Calculated properties

When Cs2Cu3ZrF12 in R-3m is calculated with r²SCAN+U, the electrons per atom (filled shells, Cs 5p) is 6.0, the band centre from the valence band top (filled shells, Cs 5p) is -5.79 eV, the electrons per atom (filled shells, Cu 3d) is 9.1, the band centre from the valence band top (filled shells, Cu 3d) is -2.43 eV, the electrons per atom (filled shells, Zr 4d) is 1.5 and the band centre from the valence band top (filled shells, Zr 4d) is -3.95 eV. We ran DFT (r2SCAN) on Pd5Zn2Sb in Fmm2 and found that its electrons per atom (filled shells, Sb 5p) is 3.3 and its band centre from the Fermi level (filled shells, Sb 5p) is -5.05 eV. When TiTaNb in Fmm2 is calculated with DFT (r2SCAN), the electrons per atom (filled shells, Ti 3d) is 2.8, the band centre from the Fermi level (filled shells, Ti 3d) is -1.12 eV, the electrons per atom (filled shells, Ta 5d) is 4.1, the band centre from the Fermi level (filled shells, Ta 5d) is -1.68 eV, the electrons per atom (filled shells, Nb 4d) is 4.4 and the band centre from the Fermi level (filled shells, Nb 4d) is -1.64 eV. When Mg3Si2O5(OH)4 in P31m is calculated with r²SCAN+rVV10, the electrons per atom (filled shells, H 1s) is 0.3, the band centre from the valence band top (filled shells, H 1s) is -5.19 eV, the electrons per atom (filled shells, Si 3p) is 0.9, the band centre from the valence band top (filled shells, Si 3p) is -5.20 eV, the electrons per atom (filled shells, O 2p) is 5.3 and the band centre from the valence band top (filled shells, O 2p) is -2.79 eV. When Hf4Ni15Al in P4/mmm is calculated with DFT (r2SCAN), the electrons per atom (filled shells, Hf 5d) is 3.3, the band centre from the Fermi level (filled shells, Hf 5d) is -3.37 eV, the electrons per atom (filled shells, Ni 3d) is 8.9, the band centre from the Fermi level (filled shells, Ni 3d) is -2.11 eV, the electrons per atom (filled shells, Al 3p) is 2.4 and the band centre from the Fermi level (filled shells, Al 3p) is -4.20 eV. We ran r²SCAN+rVV10 on InBi2 in P2_1/m and found that its electrons per atom (filled shells, In 5s) is 1.4, its band centre from the Fermi level (filled shells, In 5s) is -4.83 eV, its electrons per atom (filled shells, In 5p) is 1.7, its electrons per atom (filled shells, Bi 6s) is 1.8, its band centre from the Fermi level (filled shells, Bi 6s) is -10.73 eV and its electrons per atom (filled shells, Bi 6p) is 3.1. When Ta11Nb4B20 in Immm is calculated with DFT (r2SCAN), the electrons per atom (filled shells, Ta 5d) is 4.0, the band centre from the Fermi level (filled shells, Ta 5d) is -3.86 eV, the electrons per atom (filled shells, Nb 4d) is 4.1, the band centre from the Fermi level (filled shells, Nb 4d) is -4.42 eV, the electrons per atom (filled shells, B 2p) is 2.5 and the band centre from the Fermi level (filled shells, B 2p) is -5.63 eV. We ran DFT (r2SCAN) on MgNb2Pt9 in P4/mmm and found that its electrons per atom (filled shells, Nb 4d) is 4.0, its band centre from the Fermi level (filled shells, Nb 4d) is -4.32 eV, its electrons per atom (filled shells, Pt 5d) is 9.0 and its band centre from the Fermi level (filled shells, Pt 5d) is -4.06 eV.